{"formula": "BaTi2O4", "sg": "Cm", "xc": "r²SCAN+U", "mass density [g/cm^3]": 5.47, "energy relative to competing phases [meV atom⁻¹]": 28, "density of states at the Fermi energy [per eV per atom]": 0.11}
{"formula": "Y5N4", "sg": "P-1", "xc": "r2SCAN", "heat of formation [eV per atom]": -1.72}